{"formula": "B4PAs2Sb", "sg": "Cm", "xc": "DFT-r2SCAN", "remark": "doubtful", "CBM effective mass [m₀]": 0.29}
{"formula": "NbVO₅", "sg": "P2₁/m, #11", "xc": "rev-vdW-DF2", "remark": "doubtful", "CBM effective mass [m₀]": 1.15}
{"formula": "BaCaY4O8", "sg": "F-43m", "xc": "AM05", "CBM effective mass [m₀]": 0.46}
{"formula": "SnGeSeTe", "sg": "Pm, #6", "xc": "r2SCAN+rVV10", "remark": "doubtful", "CBM effective mass [m₀]": 0.22}
{"formula": "MgPb₃TeS₂Se", "sg": "P1, #1", "xc": "DFT-PBEsol", "CBM effective mass [m₀]": 0.23}
{"formula": "Ge₃ZnO₄", "sg": "Pm, #6", "xc": "rVV10", "CBM effective mass [m₀]": 0.56}
{"formula": "SrSnF₆", "sg": "Fm3̄m, #225", "xc": "DFT-r2SCAN", "CBM effective mass [m₀]": 0.71}
{"formula": "Rb₂InBiBr₆", "sg": "R3, #146", "xc": "DFT-PBEsol", "CBM effective mass [m₀]": 0.34}
{"formula": "nickel dioxide", "sg": "P6₃mc, #186", "case": "2D sheet, 3L", "xc": "optPBE-vdW", "CBM effective mass [m₀]": 0.87}
{"formula": "1T-HfSe2", "sg": "P-3m1", "case": "sheet, 2 layers", "xc": "r2SCAN+D3(BJ)", "CBM effective mass [m₀]": 0.38}
{"formula": "Zr₂Pt₂GaSb", "sg": "I4̄2d, #122", "xc": "DFT-HSE06", "CBM effective mass [m₀]": 0.81}
{"formula": "Al₂SiSe", "sg": "I4̄2d, #122", "xc": "WC", "CBM effective mass [m₀]": 0.36}
{"formula": "rhombohedral potassium niobate", "xc": "mBJ", "CBM effective mass [m₀]": 1.10}
{"formula": "In7GaSe8", "sg": "Cm", "xc": "N12", "CBM effective mass [m₀]": 0.09}
{"formula": "Cs₂PtI₂Br₂", "sg": "Pmm2, #25", "xc": "DFT-PBEsol", "CBM effective mass [m₀]": 0.72}
{"formula": "BaSr3Ge2As4", "sg": "P21", "xc": "DFT-r2SCAN", "CBM effective mass [m₀]": 0.46}
{"formula": "chalcopyrite copper aluminum diselenide", "xc": "WC", "CBM effective mass [m₀]": 0.11}
{"formula": "ZnScAlSnN₄", "sg": "Pm, #6", "xc": "DFT-PBEsol", "CBM effective mass [m₀]": 0.18}
{"formula": "CoAlCl₆", "sg": "C2, #5", "xc": "rVV10", "remark": "doubtful", "CBM effective mass [m₀]": 4.38}
{"formula": "LuSbO₄", "sg": "P4/nbm, #125", "xc": "TASK", "CBM effective mass [m₀]": 0.44}
{"formula": "AlGa2B3N6", "sg": "P31m", "xc": "DFT-PBEsol", "CBM effective mass [m₀]": 0.57}
{"formula": "Mg2CdZn2S5", "sg": "I-4m2", "xc": "N12", "CBM effective mass [m₀]": 0.23}
{"formula": "C₃NH₅Br", "sg": "P1̄, #2", "case": "2D sheet, 1 monolayer", "xc": "r2SCAN+rVV10", "remark": "doubtful", "CBM effective mass [m₀]": 2.26}
{"formula": "SnPtO₄", "sg": "C2/m, #12", "xc": "r2SCAN+D3(BJ)", "remark": "doubtful", "CBM effective mass [m₀]": 2.22}
{"formula": "Cs₂KLi₃Se₃O₁₂", "sg": "Imm2, #44", "xc": "DFT-HSE06", "CBM effective mass [m₀]": 0.58}
{"formula": "Cs₃RbBa₄As₂Sb₂", "sg": "I4mm, #107", "xc": "DFT (LDA)", "CBM effective mass [m₀]": 0.22}
{"formula": "Cd₂GaNO₂", "sg": "Cmc2₁, #36", "xc": "DFT-PBEsol", "CBM effective mass [m₀]": 0.08}
{"formula": "Sn₄Cd₃HgSe₈", "sg": "R3m, #160", "xc": "DFT (LDA)", "CBM effective mass [m₀]": 0.39}
{"formula": "Ca₃MgF₈", "sg": "Pm3̄m, #221", "xc": "DFT (LDA)", "CBM effective mass [m₀]": 0.58}
{"formula": "YScAlInN4", "sg": "P2/m", "xc": "WC", "remark": "doubtful", "CBM effective mass [m₀]": 0.44}
{"formula": "Ag₄Zn₄AlGa₃Te₁₂", "sg": "P1, #1", "xc": "r2SCAN+D4+SOC", "CBM effective mass [m₀]": 0.09}
{"formula": "spinel magnesium scandium selenide", "xc": "rev-vdW-DF2", "CBM effective mass [m₀]": 0.40}